- subsurface O interstitial in Rh(100), 1.7 O atoms/nm², lowest-energy site within 2.15 Å below the surface: rev-vdW-DF2 smallest of the three oxygen vibration frequencies in the rigid-lattice approximation 411 cm^-1, second lowest of the three O normal-mode frequencies in a rigid host 451 cm^-1, ν_max(O) (highest of 3 modes, fixed host) 494 cm^-1
- atomic O on the ferromagnetic Co(0001) surface, O coverage 4.2 atoms/nm² (2 per cell), most weakly bound adatom at its most stable site, the rest staying adsorbed: rev-vdW-DF2 smallest of the three oxygen vibration frequencies in the rigid-lattice approximation 375 cm^-1, second lowest of the three O normal-mode frequencies in a rigid host 377 cm^-1, ν_max(O) (highest of 3 modes, fixed host) 498 cm^-1
- oxygen atom adsorbed on the (100) surface of copper, O coverage 5.1 atoms/nm² (3 per cell), most weakly bound adatom at its most stable site, the rest staying adsorbed: rev-vdW-DF2 smallest of the three oxygen vibration frequencies in the rigid-lattice approximation 292 cm^-1, second lowest of the three O normal-mode frequencies in a rigid host 299 cm^-1, ν_max(O) (highest of 3 modes, fixed host) 509 cm^-1
- one oxygen atom introduced into the amorphous Cu₅₀Ta₅₀ structure, single cell, most stable site, neighbours Ta 2.08, 2.16, 2.20, 2.20, 2.21 Å: r²SCAN (remark: a most stable site has a host atom moved to another place, and a lower one may have been missed; a learned potential made the glass) lowest of the three local vibrational mode (LVM) frequencies of O in the frozen host 377 cm^-1, middle of the three O normal-mode frequencies in a rigid host 403 cm^-1, oxygen vibrational wavenumber in the fixed host (highest of three modes) 486 cm^-1